Calculated properties

(10-10) O6 Ti2 W1 surface [P-31m], t_film = 4.3 Å | r2SCAN | surface energy: 1.7 J m⁻²